Computed values

With r2SCAN molecular dynamics, we obtain for the recoil ejection of Ni from the surface of bare NiAl(110) slab (kick along the outward normal to Ni, 4 Ni-Ni and 6 Ni-Al bonds to the surface, 0.17 Å below the highest atom, 0.92 nm² cell at 0 K, one trajectory at 6.227 eV recoil) a pull-back force on Ni at 13.19 fs of 1.75 eV/Å, a pull-back force on Ni at 24.08 fs of 1.69 eV/Å, a pull-back force on Ni at 38.38 fs of 1.89 eV/Å, a pull-back force on Ni at 51.74 fs of 2.25 eV/Å, a pull-back force on Ni at 71.09 fs of 2.06 eV/Å and a pull-back force on Ni at 94.34 fs of 1.34 eV/Å.